Computed values

FeCoNb2O8 [Cm]
functional: r²SCAN
theoretical gap between filled and empty bands at the mesh's k-points, which can be wider than the band gap (0 if under 0.1 eV): 0.71 eV

NaLa4FeO8 [Cmmm]
functional: r²SCAN
theoretical gap between filled and empty bands at the mesh's k-points, which can be wider than the band gap (0 if under 0.1 eV): 0.95 eV

PdNi2C2 [Cmcm]
functional: PBE
theoretical gap between filled and empty bands at the mesh's k-points, which can be wider than the band gap (0 if under 0.1 eV): 0.00 eV

Cd2Cr2O5 [Ima2]
functional: r²SCAN
theoretical gap between filled and empty bands at the mesh's k-points, which can be wider than the band gap (0 if under 0.1 eV): 0.11 eV

Eu4Sm5Ga4 [I4/m]
functional: PBE+U
remark: 4f levels left out
theoretical gap between filled and empty bands at the mesh's k-points, which can be wider than the band gap (0 if under 0.1 eV): 0.00 eV

Li3V2FeO6 [P-1]
functional: r²SCAN
theoretical gap between filled and empty bands at the mesh's k-points, which can be wider than the band gap (0 if under 0.1 eV): 0.37 eV

HoCoZn2P3 [Amm2]
functional: PBE
remark: 4f levels left out
theoretical gap between filled and empty bands at the mesh's k-points, which can be wider than the band gap (0 if under 0.1 eV): 0.00 eV

Co4InFeO7 [P63/mmc]
functional: PBE+U
theoretical gap between filled and empty bands at the mesh's k-points, which can be wider than the band gap (0 if under 0.1 eV): 0.44 eV

LuV4P2 [P42/mnm]
functional: PBE
theoretical gap between filled and empty bands at the mesh's k-points, which can be wider than the band gap (0 if under 0.1 eV): 0.00 eV

LaFe6Co6B6 [R-3m]
functional: PBE
theoretical gap between filled and empty bands at the mesh's k-points, which can be wider than the band gap (0 if under 0.1 eV): 0.00 eV

K3V2F9 [P-62c]
functional: PBE+U
theoretical gap between filled and empty bands at the mesh's k-points, which can be wider than the band gap (0 if under 0.1 eV): 2.20 eV

Gd3WB6Si [Cmcm]
functional: PBE+U
theoretical gap between filled and empty bands at the mesh's k-points, which can be wider than the band gap (0 if under 0.1 eV): 0.00 eV

NaYV2O6 [Pmn21]
functional: r²SCAN
theoretical gap between filled and empty bands at the mesh's k-points, which can be wider than the band gap (0 if under 0.1 eV): 0.00 eV

BaCo2Mn2O8 [C2/m]
functional: PBE+U
theoretical gap between filled and empty bands at the mesh's k-points, which can be wider than the band gap (0 if under 0.1 eV): 0.96 eV

Er2Cr15Al2 [R-3m]
functional: PBE
remark: 4f levels left out
theoretical gap between filled and empty bands at the mesh's k-points, which can be wider than the band gap (0 if under 0.1 eV): 0.00 eV

Zr2Ni3Ga [P63/mmc]
functional: PBE
theoretical gap between filled and empty bands at the mesh's k-points, which can be wider than the band gap (0 if under 0.1 eV): 0.00 eV

Pr2MnRhO6 [P21/c]
functional: PBE+U
remark: 4f levels left out
theoretical gap between filled and empty bands at the mesh's k-points, which can be wider than the band gap (0 if under 0.1 eV): 0.38 eV

Bi2Ti2Cr2O11 [C2/m]
functional: r²SCAN
theoretical gap between filled and empty bands at the mesh's k-points, which can be wider than the band gap (0 if under 0.1 eV): 0.00 eV

SrCuVF6 [P-31c]
functional: r²SCAN
theoretical gap between filled and empty bands at the mesh's k-points, which can be wider than the band gap (0 if under 0.1 eV): 0.00 eV

EuCd3Zn8 [I41/amd]
functional: PBE+U
theoretical gap between filled and empty bands at the mesh's k-points, which can be wider than the band gap (0 if under 0.1 eV): 0.00 eV

Co22InC6 [F-43m]
functional: PBE
theoretical gap between filled and empty bands at the mesh's k-points, which can be wider than the band gap (0 if under 0.1 eV): 0.00 eV

Tm2V2O7 [Fd-3m]
functional: r²SCAN
remark: 4f levels left out
theoretical gap between filled and empty bands at the mesh's k-points, which can be wider than the band gap (0 if under 0.1 eV): 0.00 eV

Cd2CoBiO6 [Cmc21]
functional: r²SCAN
theoretical gap between filled and empty bands at the mesh's k-points, which can be wider than the band gap (0 if under 0.1 eV): 0.00 eV

Ba2MnO3 [C2/c]
functional: PBE+U
theoretical gap between filled and empty bands at the mesh's k-points, which can be wider than the band gap (0 if under 0.1 eV): 2.46 eV

Cr3SbF12 [Im-3m]
functional: r²SCAN
theoretical gap between filled and empty bands at the mesh's k-points, which can be wider than the band gap (0 if under 0.1 eV): 1.17 eV

KAgMnO2 [Ama2]
functional: PBE+U
theoretical gap between filled and empty bands at the mesh's k-points, which can be wider than the band gap (0 if under 0.1 eV): 0.33 eV

Ca2Mn2Ni5F18 [P-1]
functional: PBE+U
theoretical gap between filled and empty bands at the mesh's k-points, which can be wider than the band gap (0 if under 0.1 eV): 4.16 eV

elpasolite Cs2NaGdCl6
functional: PBE+U
theoretical gap between filled and empty bands at the mesh's k-points, which can be wider than the band gap (0 if under 0.1 eV): 4.96 eV

Na3GdCl6 [R-3]
functional: PBE+U
theoretical gap between filled and empty bands at the mesh's k-points, which can be wider than the band gap (0 if under 0.1 eV): 5.12 eV

Hg3Fe4O6F6 [I-42m]
functional: PBE+U
theoretical gap between filled and empty bands at the mesh's k-points, which can be wider than the band gap (0 if under 0.1 eV): 0.25 eV

Mn5Pd15B [P4mm]
functional: PBE
theoretical gap between filled and empty bands at the mesh's k-points, which can be wider than the band gap (0 if under 0.1 eV): 0.00 eV

Rb2LiV3F12 [R-3m]
functional: PBE+U
theoretical gap between filled and empty bands at the mesh's k-points, which can be wider than the band gap (0 if under 0.1 eV): 2.13 eV